Calculated properties

* AlF3/α-AlF3(01-12) with one AlF3 unit added, ligand transfer F* + HI → I* + HF, which hands I to the added Al atom (originally bonded to 5 F), periodic surface cell, 1.92 nm² in area: r2SCAN+rVV10 zero-point energy correction to the activation barrier, relative to the adsorbed state -0.05 eV, zero-point energy correction to the transition-state energy, relative to the separated reactants 0.00 eV, zero-point energy contribution to the adsorption energy prior to reaction 0.06 eV, zero-point vibrational energy correction to the overall reaction energy, separated reactants to separated products 0.05 eV
* fluorinated anatase TiO2(101) at 10.3 F/nm², ligand transfer F* + AlCl(CH3)2 → CH3* + AlFCl(CH3), which hands CH3 to a top Ti atom (originally bonded to 4 O and 2 F), periodic surface cell, 1.16 nm² in area: r2SCAN+rVV10 (remark: its electronic state is in doubt; the path was followed in a higher electronic state) zero-point energy correction to the activation barrier, relative to the adsorbed state 0.08 eV, zero-point energy contribution to the adsorption energy prior to reaction 0 eV
* otherwise H-terminated Ge(110), reaction GeH3Cl(g) → GeH3* + Cl* (dissociative adsorption) at two bonded surface atoms (bare Ge and bare Ge), slab model with a 1.36 nm² lateral cell: r2SCAN+rVV10 ΔZPE‡ (transition state minus adsorbed state) -0.02 eV, zero-point energy correction to the transition-state energy relative to the separated reactants 0.01 eV, ZPE contribution to the adsorption energy of the precursor state before reaction 0.02 eV, ZPE correction to the reaction energy, separated reactants → product 0.02 eV
* H/AlN(000-1), reaction GaH(g) + H* → GaH2* (insertion in a surface bond) at a surface N atom, 3/4 ML H, 1.00 nm² supercell: r2SCAN+rVV10 ΔZPE‡ (transition state minus adsorbed state) -0.15 eV, zero-point energy correction to the transition-state energy relative to the separated reactants -0.09 eV, ZPE contribution to the adsorption energy of the precursor state before reaction 0.07 eV, ZPE correction to the reaction energy, separated reactants → product 0.01 eV
* clean β-Mo2N(001), etch step *NH + HBr(g) → Br (on 3 Mo) + *NH-H (HBr splitting its H-Br bond; once the site has reacted with 1 HBr), periodic surface cell, 1.44 nm² in area: r2SCAN+rVV10 (remark: r2SCAN+rVV10's magnetism here may be an artefact; the saddle covers only a later part of the step; the surface is metastable, as it has a lower form) vibrational zero-point correction to ΔE‡, relative to the first structure on the path 0.00 eV, zero-point energy correction to the transition-state energy, relative to the separated reactants 0.00 eV
* β-Si3N4(0001) with NH2 and NH coverages of 6.0 and 6.0 nm⁻², etch step (*N)SiF3 + SF4(g) → *N(SF3) + SiF4(g) (SF4 breaking the last Si-N back bond; once the site has reacted with 2 HF; the site also has a dative bond), simulation box with 1.50 nm² in-plane area: r2SCAN+rVV10 (remark: other bonds change too; the reference surface relaxed to a lower form; the saddle covers only a later part of the step) ΔZPE‡ (relative to the adsorbed state) -0.01 eV, ZPE correction to the transition-state energy relative to the separated reactants 0.00 eV
* α-cristobalite SiO2(101) with a single-silanol surface concentration of 4.9 × 10¹⁴ cm⁻², reaction Zr-O-H* + GaMe3 → Zr-O-GaMe2* + CH4 (next cycle's ligand exchange; following O-H* + ZrCl4 → O-ZrCl3* + HCl and then O-ZrCl3* + H2O → O-ZrCl2(OH)* + HCl and then O-ZrCl2(OH)* + H2O → O-ZrCl(OH)2* + HCl and then O-ZrCl(OH)2* + H2O → O-Zr(OH)3* + HCl; the grafted Zr is bonded to one O and one OH of the surface), simulation box cross-sectional area: 1.63 nm2: r2SCAN+rVV10 zero-point correction to the barrier height measured from the adsorbed reactants -0.06 eV, zero-point energy correction to the transition-state energy relative to the separated reactants 0.00 eV, zero-point vibrational energy (ZPVE) correction to the adsorption energy prior to reaction 0.06 eV, change in zero-point energy from isolated reactants to isolated products 0.09 eV
* LiF(100), ligand transfer F* + WCl6 → Cl* + WFCl5, which hands Cl to a top Li atom (originally bonded to 5 F), 1.18 nm² cell: r2SCAN+rVV10 zero-point energy correction to the activation barrier, relative to the adsorbed state 0.01 eV, zero-point energy correction to the transition-state energy, relative to the separated reactants 0.01 eV, zero-point energy contribution to the adsorption energy prior to reaction 0 eV, zero-point vibrational energy correction to the overall reaction energy, separated reactants to separated products 0.00 eV